With PET-OMat-S (machine-learned potential), we obtain for a neutral C vacancy in W2Cr2CN3 (space group P-6m2) (32-atom cell, from the pure elements) a defect formation enthalpy ΔH_f of 1.11 eV. Calculations on neutral interstitial lithium in ZnRb2Ge (space group Cmcm) (32-atom cell, from the pure elements) with PBEsol yield a defect formation enthalpy ΔH_f of 0.87 eV. Calculations on a neutral Cu vacancy in CoCuAl (space group P3m1) (27-atom cell, from the pure elements) with r2SCAN yield a defect formation enthalpy ΔH_f of 1.32 eV. Calculations on a neutral vacant gallium site (site 4 of 8) in ordered GaP0.25As0.75 (space group P3m1) (48-atom cell, from the pure elements) with PBEsol (remark: doubtful) yield a defect formation enthalpy ΔH_f of 4.12 eV. Calculations on the neutral aluminum self-interstitial in ordered In0.5Al0.5P0.25As0.75 (space group Amm2) (32-atom cell, from the pure elements) with mBEEF (remark: doubtful: it includes the strain energy of another functional's geometry) yield a defect formation enthalpy ΔH_f of 3.71 eV. With PBEsol, we obtain for a neutral vanadium-on-niobium antisite defect in VNbGe2Sb2 (space group P4mm) (24-atom cell, from the pure elements) a defect formation enthalpy ΔH_f of 0.63 eV. With r2SCAN, we obtain for a neutral vacant thallium site (site 2 of 2) in InTl2RbBr4 (space group P2/m) (32-atom cell, from the pure elements) (remark: doubtful: it includes the strain energy of another functional's geometry) a defect formation enthalpy ΔH_f of 1.63 eV. Calculations on a neutral vacant arsenic site in MgAs2O6 (space group P-31m) (27-atom cell, from the pure elements) with MACE-MPA-0 (machine-learned potential) yield a defect formation enthalpy ΔH_f of 10.90 eV. Calculations on a neutral vacant copper site (4-fold site) in Cu3Sr2Se2O2 (space group I4/mmm) (36-atom cell, from the pure elements) with HSE06 (remark: doubtful: it includes the strain energy of another functional's geometry) yield a defect formation enthalpy ΔH_f of 0.60 eV. With PBEsol, we obtain for the neutral hafnium self-interstitial in Pt3Ti2Hf3 (space group P63/mcm) (32-atom cell, from the pure elements) a defect formation enthalpy ΔH_f of 3.25 eV. Calculations on a neutral Ga vacancy (site 6 of 6) in Ga6Se5S (space group P3m1) (36-atom cell, from the pure elements) with HSE06+D3(BJ) (remark: doubtful: it includes the strain energy of another functional's geometry) yield a defect formation enthalpy ΔH_f of 3.36 eV. With r2SCAN+D3(BJ), we obtain for a neutral vacant oxygen site (site 2 of 8) in ordered Zr0.5Ti0.5GeO4 (space group Cm) (36-atom cell, from the pure elements) a defect formation enthalpy ΔH_f of 3.38 eV. Calculations on a neutral vacant niobium site (site 2 of 5) in SnVNb14 (space group P4/mmm) (32-atom cell, from the pure elements) with r2SCAN+SOC yield a defect formation enthalpy ΔH_f of 2.30 eV. Calculations on neutral interstitial hydrogen in BiAuOS (space group Cmme) (32-atom cell, from the pure elements) with r2SCAN (remark: doubtful: the cell's symmetry or starting geometry may have kept it from a lower structure) yield a defect formation enthalpy ΔH_f of 1.37 eV. With SevenNet-0 (machine-learned potential), we obtain for a neutral vacant platinum site in PtYbSb (space group F-43m) (24-atom cell, from the pure elements) a defect formation enthalpy ΔH_f of 1.27 eV. Calculations on a neutral Ti-on-Sb antisite in Ti10NiSnSb4 (space group C2) (32-atom cell, from the pure elements) with r2SCAN yield a defect formation enthalpy ΔH_f of 2.24 eV. Calculations on a neutral vacant platinum site in PtFeHf4 (space group P4/mcc) (24-atom cell, from the pure elements) with HSE06 (remark: doubtful: it includes the strain energy of another functional's geometry) yield a defect formation enthalpy ΔH_f of 3.82 eV. With PBEsol, we obtain for a neutral vacant potassium site (11-fold site) in NbK7As4 (space group Pmn21) (24-atom cell, from the pure elements) a defect formation enthalpy ΔH_f of 1.25 eV. With PET-OMat-S (machine-learned potential), we obtain for a neutral vanadium-on-tungsten antisite defect in Cr2WV (space group P4/mmm) (32-atom cell, from the pure elements) a defect formation enthalpy ΔH_f of -0.16 eV. Calculations on a neutral Sc-on-Rh antisite in ScRhCu4 (space group F-43m) (24-atom cell, from the pure elements) with MS-B86bl (remark: doubtful: it includes the strain energy of another functional's geometry) yield a defect formation enthalpy ΔH_f of 0.22 eV. Calculations on a neutral zinc-on-iridium antisite defect (next to 4 Ir, 6 Ti and 2 Zn) in ZnIr6Ti5 (space group C2/m) (24-atom cell, from the pure elements) with PBEsol yield a defect formation enthalpy ΔH_f of 1.31 eV. Calculations on the neutral sulfur self-interstitial in Ni2CoRb2S4 (space group Fmmm) (36-atom cell, from the pure elements) with HSE06 yield a defect formation enthalpy ΔH_f of 0.72 eV. With LDA, we obtain for a neutral vacant molybdenum site (next to 6 S) in Mo3NbS7Se (space group Cm) (24-atom cell, from the pure elements) (remark: doubtful: it includes the strain energy of another functional's geometry) a defect formation enthalpy ΔH_f of 5.48 eV. Calculations on a neutral vacant silicon site (3-fold site) in AlYSi2 (space group P-3m1) (32-atom cell, from the pure elements) with MS-B86bl (remark: doubtful) yield a defect formation enthalpy ΔH_f of -0.33 eV.